First-principles data

When an O atom (bonded to 3 In; to 4 In without the defect; 3.31 Å from the defect) at an O vacancy with one H 2.7 Å away (charge -1; as H on metal; the missing O was bonded to 4 In; the metals nearest to the vacant site are In at 1.9 Å, In at 2.3 Å, In at 2.6 Å, In at 2.7 Å and In at 2.8 Å) in amorphous In-Ga-Zn oxide (In:Ga:Zn = 3:1:1) is calculated with r2SCAN (remark: not checked against measurements; a learned potential made the glass; it may ionize in a larger cell; metals trap two of the electrons, and in HSE06 such forms are almost never as stable as charge +1; without the cell's charged background, about 0.2 eV higher per unit of positive charge; with the core hole its sign may differ), the ΔE_B(O 1s, initial state) with respect to the pristine-film O average is -0.35 eV and the initial-state O 1s core-level binding energy shift relative to the same atom in the defect-free structure is -0.31 eV.

We ran r2SCAN on an O atom (bonded to 4 Ga; 2.57 Å from the defect) at interstitial H (charge +1; as a hydroxyl; nearest metals Ga at 2.4 Å, Ga at 2.4 Å, Ga at 2.6 Å, Ga at 2.7 Å and Ga at 3.4 Å) in amorphous Ga2O3 (a-Ga2O3) (remark: not checked against measurements; a learned potential made the glass; without the cell's charged background, about 0.2 eV higher per unit of positive charge; with the core hole its sign may differ) and found that its ΔE_B(O 1s, initial state) with respect to the pristine-film O average is 1.63 eV and its initial-state O 1s core-level binding energy shift relative to the same atom in the defect-free structure is 0.32 eV.

When an O atom (neighbours Zn at 1.92 Å (which has 3 O), Zn at 1.94 Å (4 O), In at 2.13 Å (6 O); 3.17 Å from the defect) at interstitial H (charge -1; as H on metal; nearest metals Zn at 1.7 Å, Zn at 1.7 Å, Zn at 1.7 Å, Zn at 3.3 Å and Zn at 3.4 Å) in a-In-Zn-O (cation ratio In:Zn = 1:5) is calculated with r2SCAN (remark: not checked against measurements; a learned potential made the glass; usually not the lowest form at this charge; without the cell's charged background, about 0.2 eV higher per unit of positive charge; with the core hole its sign may differ), the ΔE_B(O 1s, initial state) with respect to the pristine-film O average is -0.61 eV and the initial-state O 1s core-level binding energy shift relative to the same atom in the defect-free structure is -0.66 eV.

We ran r2SCAN on an O atom (bonded to 1 In and 3 Zn; 3.92 Å from the defect) at an O vacancy holding two H (charge 0; as two H on metals; the missing O was bonded to 1 In and 2 Zn; nearest metals Zn at 1.9 Å, In at 2.1 Å, Zn at 2.1 Å, Zn at 2.8 Å and Zn at 3.0 Å) in In-Ga-Zn oxide (amorphous, 5:1:6 metal atomic ratio) (remark: not checked against measurements; a learned potential made the glass; includes a lasting rearrangement of the glass; with the core hole its sign may differ) and found that its ΔE_B(O 1s, initial state) with respect to the pristine-film O average is -0.31 eV and its initial-state O 1s core-level binding energy shift relative to the same atom in the defect-free structure is -0.07 eV.

We ran r2SCAN on an O atom (bonded to 4 In; 2.62 Å from the defect) at an O vacancy (charge +2; the missing O was bonded to 3 In and 1 Zn; nearest metals Zn at 2.2 Å, In at 2.4 Å, In at 2.5 Å, In at 2.6 Å and In at 3.0 Å) in amorphous In-Ga-Zn oxide (In:Ga:Zn = 5:1:3) (remark: not checked against measurements; a learned potential made the glass; without the cell's charged background, about 0.2 eV higher per unit of positive charge; with the core hole its sign may differ) and found that its ΔE_B(O 1s, initial state) with respect to the pristine-film O average is 0.04 eV and its initial-state O 1s core-level binding energy shift relative to the same atom in the defect-free structure is 0.40 eV.

We ran r2SCAN on an O atom (bonded to 3 Ga and 1 Zn; to 2 Ga and 1 Zn without the defect; 3.58 Å from the defect) at an O vacancy (charge +2; the missing O was bonded to 2 Ga and 2 Zn; nearest metals Ga at 1.9 Å, Zn at 2.2 Å, Zn at 2.3 Å, Ga at 3.3 Å and Zn at 3.6 Å) in a-Ga-Zn-O (cation ratio Ga:Zn = 1:1) (remark: not checked against measurements; a learned potential made the glass; includes a lasting rearrangement of the glass; without the cell's charged background, about 0.2 eV higher per unit of positive charge; with the core hole its sign may differ) and found that its ΔE_B(O 1s, initial state) with respect to the pristine-film O average is 0.53 eV and its initial-state O 1s core-level binding energy shift relative to the same atom in the defect-free structure is 0.38 eV.

We ran r2SCAN on an O atom (neighbours Zn at 1.96 Å (which has 4 O), Zn at 1.98 Å (4 O), In at 2.14 Å (5 O), In at 2.46 Å (5 O); 3.73 Å from the defect) at an O vacancy (charge +2; the missing O was bonded to 5 Zn; nearest metals Zn at 2.0 Å, Zn at 2.1 Å, Zn at 2.1 Å, Zn at 2.5 Å and Zn at 2.5 Å) in a-In-Zn-O (cation ratio In:Zn = 1:2) (remark: not checked against measurements; a learned potential made the glass; includes a lasting rearrangement of the glass; without the cell's charged background, about 0.2 eV higher per unit of positive charge; with the core hole its sign may differ) and found that its ΔE_B(O 1s, initial state) with respect to the pristine-film O average is 0.01 eV and its initial-state O 1s core-level binding energy shift relative to the same atom in the defect-free structure is 0.53 eV.

We ran r2SCAN on an O atom (bonded to 4 Zn; 3.74 Å from the defect) at an O vacancy (charge +2; the missing O was bonded to 4 Zn; nearest metals Zn at 1.6 Å, Zn at 1.9 Å, Zn at 2.2 Å, Zn at 2.5 Å and Zn at 3.1 Å) in a-Ga-Zn-O (cation ratio Ga:Zn = 1:5) (remark: not checked against measurements; a learned potential made the glass; includes a lasting rearrangement of the glass; without the cell's charged background, about 0.2 eV higher per unit of positive charge; with the core hole its sign may differ) and found that its ΔE_B(O 1s, initial state) with respect to the pristine-film O average is -0.22 eV and its initial-state O 1s core-level binding energy shift relative to the same atom in the defect-free structure is -0.29 eV.

When an O atom (bonded to 4 Zn; 3.17 Å from the defect) at an O vacancy holding one H (charge -1; as H on metal; the missing O was bonded to 3 In and 1 Zn; nearest metals Zn at 1.8 Å, In at 1.9 Å, Zn at 2.0 Å, In at 2.8 Å and In at 3.7 Å) in a-In-Zn-O (cation ratio In:Zn = 1:3) is calculated with r2SCAN (remark: not checked against measurements; a learned potential made the glass; it may ionize in a larger cell; metals trap two of the electrons, and in HSE06 such forms are almost never as stable as charge +1; includes a lasting rearrangement of the glass; without the cell's charged background, about 0.2 eV higher per unit of positive charge; with the core hole its sign may differ), the ΔE_B(O 1s, initial state) with respect to the pristine-film O average is 0.01 eV and the initial-state O 1s core-level binding energy shift relative to the same atom in the defect-free structure is 0.15 eV.

When an O atom (bonded to 1 In, 1 Ga and 1 Zn; 3.74 Å from the defect) at an O vacancy with one H 3.2 Å away (charge -1; as H on metal; the missing O was bonded to 2 In, 1 Ga and 1 Zn; the metals nearest to the vacant site are Ga at 1.5 Å, In at 1.9 Å, In at 2.1 Å, Ga at 3.7 Å and In at 3.8 Å) in In-Ga-Zn oxide (amorphous, 4:1:1 metal atomic ratio) is calculated with r2SCAN (remark: not checked against measurements; a learned potential made the glass; it may ionize in a larger cell; metals trap two of the electrons, and in HSE06 such forms are almost never as stable as charge +1; includes a lasting rearrangement of the glass; without the cell's charged background, about 0.2 eV higher per unit of positive charge; with the core hole its sign may differ), the ΔE_B(O 1s, initial state) with respect to the pristine-film O average is 0.09 eV and the initial-state O 1s core-level binding energy shift relative to the same atom in the defect-free structure is -0.20 eV.

When an O atom (of a hydroxyl; neighbours Zn at 2.05 Å (which has 4 O), In at 2.16 Å (5 O), In at 2.51 Å (6 O); H at 0.988 Å; 0.99 Å from the defect) at two interstitial H from a split H2 (charge 0; as one H on metal and a hydroxyl; the metals nearest to either H are Zn at 1.7 Å, Zn at 1.8 Å, Zn at 2.2 Å, In at 2.6 Å and In at 2.8 Å) in In-Ga-Zn oxide (amorphous, 2:1:3 metal atomic ratio) is calculated with r2SCAN (remark: not checked against measurements; a learned potential made the glass; with the core hole its sign may differ), the ΔE_B(O 1s, initial state) with respect to the pristine-film O average is 1.06 eV and the initial-state O 1s core-level binding energy shift relative to the same atom in the defect-free structure is 1.41 eV.

When an O atom (bonded to 1 In and 3 Zn; 2.78 Å from the defect) at an O vacancy (charge 0; the missing O was bonded to 1 Ga and 2 Zn; nearest metals Zn at 1.6 Å, Ga at 1.6 Å, Zn at 2.1 Å, Zn at 3.3 Å and Ga at 3.3 Å) in amorphous In-Ga-Zn oxide (In:Ga:Zn = 1:1:2) is calculated with r2SCAN (remark: not checked against measurements; a learned potential made the glass; includes a lasting rearrangement of the glass; with the core hole its sign may differ), the ΔE_B(O 1s, initial state) with respect to the pristine-film O average is 0.12 eV and the initial-state O 1s core-level binding energy shift relative to the same atom in the defect-free structure is 0.19 eV.

When an O atom (bonded to 1 In, 1 Ga and 1 Zn; 3.25 Å from the defect) at an O vacancy (charge +2; the missing O was bonded to 1 In, 1 Ga and 1 Zn; nearest metals In at 2.1 Å, Ga at 2.4 Å, Zn at 2.7 Å, Ga at 3.6 Å and Ga at 3.7 Å) in melt-quenched amorphous InGaZnO4 (quench rate 3 K/ps) is calculated with r2SCAN (remark: not checked against measurements; a learned potential made the glass; includes a lasting rearrangement of the glass; without the cell's charged background, about 0.2 eV higher per unit of positive charge; with the core hole its sign may differ), the ΔE_B(O 1s, initial state) with respect to the pristine-film O average is -0.32 eV and the initial-state O 1s core-level binding energy shift relative to the same atom in the defect-free structure is 0.07 eV.

We ran r2SCAN on an O atom (bonded to 2 In and 2 Ga; 3.45 Å from the defect) at interstitial H (charge -1; as H on metal; nearest metals In at 1.8 Å, Ga at 2.9 Å, Ga at 3.0 Å, Ga at 3.2 Å and Ga at 3.3 Å) in a-In-Ga-O (cation ratio In:Ga = 1:1) (remark: not checked against measurements; a learned potential made the glass; usually not the lowest form at this charge; without the cell's charged background, about 0.2 eV higher per unit of positive charge; with the core hole its sign may differ) and found that its ΔE_B(O 1s, initial state) with respect to the pristine-film O average is 0.17 eV and its initial-state O 1s core-level binding energy shift relative to the same atom in the defect-free structure is 0.02 eV.

When an O atom (bonded to 3 In; 3.62 Å from the defect) at an O vacancy (charge +2; the missing O was bonded to 3 In; nearest metals In at 1.9 Å, In at 2.2 Å, In at 2.5 Å, In at 3.0 Å and In at 3.2 Å) in a-In-Zn-O (cation ratio In:Zn = 2:1) is calculated with r2SCAN (remark: not checked against measurements; a learned potential made the glass; without the cell's charged background, about 0.2 eV higher per unit of positive charge; with the core hole its sign may differ), the ΔE_B(O 1s, initial state) with respect to the pristine-film O average is -0.02 eV and the initial-state O 1s core-level binding energy shift relative to the same atom in the defect-free structure is -0.25 eV.

We ran r2SCAN on an O atom (bonded to 1 In and 2 Ga; 3.91 Å from the defect) at interstitial H (charge -1; as H on metal; nearest metals Ga at 1.7 Å, Ga at 1.8 Å, Ga at 2.7 Å, Ga at 2.9 Å and Zn at 3.2 Å) in amorphous In-Ga-Zn oxide (In:Ga:Zn = 1:4:1) (remark: not checked against measurements; a learned potential made the glass; usually not the lowest form at this charge; without the cell's charged background, about 0.2 eV higher per unit of positive charge; with the core hole its sign may differ) and found that its ΔE_B(O 1s, initial state) with respect to the pristine-film O average is 0.24 eV and its initial-state O 1s core-level binding energy shift relative to the same atom in the defect-free structure is 0.00 eV.

We ran r2SCAN on an O atom (neighbours Ga at 1.84 Å (which has 4 O), Ga at 1.90 Å (5 O), In at 2.39 Å (5 O)) in In-Ga-Zn oxide (amorphous, 1:2:1 metal atomic ratio) (undefected host, quenched structure no. 6) (remark: not checked against measurements; a learned potential made the glass) and found that its ΔE_B(O 1s, initial state) with respect to the pristine-film O average is -0.12 eV.

We ran r2SCAN on an O atom (bonded to 2 Ga and 1 Zn; 3.71 Å from the defect) at an O vacancy (charge 0; the missing O was bonded to 3 Ga; nearest metals Ga at 1.5 Å, Ga at 1.6 Å, Ga at 2.2 Å, Ga at 3.1 Å and Zn at 3.5 Å) in a-Ga-Zn-O (cation ratio Ga:Zn = 5:1) (remark: not checked against measurements; a learned potential made the glass; with the core hole its sign may differ) and found that its ΔE_B(O 1s, initial state) with respect to the pristine-film O average is -0.43 eV and its initial-state O 1s core-level binding energy shift relative to the same atom in the defect-free structure is -0.17 eV.

We ran r2SCAN on an O atom (bonded to 2 In and 1 Ga; 3.86 Å from the defect) at interstitial H (charge +1; as a hydroxyl; nearest metals Ga at 2.4 Å, Ga at 2.5 Å, In at 2.6 Å, Ga at 2.9 Å and In at 3.3 Å) in amorphous In-Ga oxide (In:Ga = 1:2) (remark: not checked against measurements; a learned potential made the glass; includes a lasting rearrangement of the glass; without the cell's charged background, about 0.2 eV higher per unit of positive charge; with the core hole its sign may differ) and found that its ΔE_B(O 1s, initial state) with respect to the pristine-film O average is -0.49 eV and its initial-state O 1s core-level binding energy shift relative to the same atom in the defect-free structure is -0.07 eV.

We ran r2SCAN on an O atom (bonded to 4 In; 3.00 Å from the defect) at interstitial H (charge -1; as H on metal; nearest metals In at 1.9 Å, In at 2.8 Å, In at 2.8 Å, In at 3.1 Å and In at 3.5 Å) in amorphous In2O3 (a-In2O3) (remark: not checked against measurements; a learned potential made the glass; usually not the lowest form at this charge; without the cell's charged background, about 0.2 eV higher per unit of positive charge; with the core hole its sign may differ) and found that its ΔE_B(O 1s, initial state) with respect to the pristine-film O average is 0.24 eV and its initial-state O 1s core-level binding energy shift relative to the same atom in the defect-free structure is -0.06 eV.

We ran r2SCAN on an O atom (bonded to 4 In; 3.91 Å from the defect) at an O vacancy (charge +2; the missing O was bonded to 2 In and 2 Zn; nearest metals In at 2.1 Å, In at 2.2 Å, Zn at 2.4 Å, Zn at 2.7 Å and Zn at 3.3 Å) in a-In-Zn-O (cation ratio In:Zn = 1:1) (remark: not checked against measurements; a learned potential made the glass; without the cell's charged background, about 0.2 eV higher per unit of positive charge; with the core hole its sign may differ) and found that its ΔE_B(O 1s, initial state) with respect to the pristine-film O average is -0.04 eV and its initial-state O 1s core-level binding energy shift relative to the same atom in the defect-free structure is 0.14 eV.

When an O atom (neighbours In at 2.11 Å (which has 5 O), In at 2.18 Å (5 O), In at 2.19 Å (5 O), In at 2.25 Å (6 O)) in amorphous In-Ga-Zn oxide (In:Ga:Zn = 10:1:1) (defect-free, quenched sample 7) is calculated with r2SCAN (remark: not checked against measurements; a learned potential made the glass), the ΔE_B(O 1s, initial state) with respect to the pristine-film O average is -0.07 eV.

We ran r2SCAN on an O atom (neighbours Ga at 1.95 Å (which has 4 O), Ga at 1.99 Å (4 O), Zn at 2.11 Å (5 O), In at 2.33 Å (5 O); 1.64 Å from the defect) at an O vacancy (charge +2; the missing O was bonded to 2 In, 1 Ga and 1 Zn; nearest metals Ga at 1.6 Å, Zn at 1.9 Å, In at 2.5 Å, In at 2.7 Å and In at 3.3 Å) in In-Ga-Zn oxide (amorphous, 2:1:2 metal atomic ratio) (remark: not checked against measurements; a learned potential made the glass; includes a lasting rearrangement of the glass; without the cell's charged background, about 0.2 eV higher per unit of positive charge; with the core hole its sign may differ) and found that its ΔE_B(O 1s, initial state) with respect to the pristine-film O average is 0.85 eV and its initial-state O 1s core-level binding energy shift relative to the same atom in the defect-free structure is 0.58 eV.

We ran r2SCAN on an O atom (bonded to 2 In and 2 Zn; 2.90 Å from the defect) at interstitial H (charge -1; as a hydroxyl; nearest metals Zn at 2.2 Å, In at 2.4 Å, In at 2.5 Å, In at 2.7 Å and In at 3.1 Å) in a-In-Zn-O (cation ratio In:Zn = 5:1) (remark: not checked against measurements; a learned potential made the glass; the structure isn't a minimum in HSE06; it may ionize in a larger cell; metals trap two of the electrons, and in HSE06 such forms are almost never as stable as charge +1; includes a lasting rearrangement of the glass; without the cell's charged background, about 0.2 eV higher per unit of positive charge; with the core hole its sign may differ) and found that its ΔE_B(O 1s, initial state) with respect to the pristine-film O average is 0.17 eV and its initial-state O 1s core-level binding energy shift relative to the same atom in the defect-free structure is 0.34 eV.